When PdCuSn2 (space group P-3m1) is calculated with r²SCAN, the σ<sub>abs</sub>/V for a small spherical nanoparticle in water at λ = 400–700 nm is 14 μm²/μm³ and the σ<sub>abs</sub>/V for a small spherical nanoparticle in water at λ = 700–1350 nm is 3.8 μm²/μm³.